Simulation summary

AuZr3C [Cmcm, no. 63]
functional: SG4
mean density of states in a window of roughly ±0.4 eV centred on EF: 0.672 states/eV per atom

Zr2N2O [C2/m, no. 12], neutral Zr vacancy (6-fold site), 30-site supercell, all Δμ = 0 relative to the elemental phases
functional: r2SCAN
defect formation energy: 12.63 eV

Al4Ru5Nb [P4/mmm, no. 123]
functional: PET-OMAD-S (machine-learned potential)
bulk modulus K: 210 GPa

CaB2GeO6 [R-3, no. 148], Pb incorporated on the Ge sublattice, 1 out of 4
functional: HSE06
remark: doubtful: it includes the strain energy of another functional's geometry
substitution energy E_sub: 3.29 eV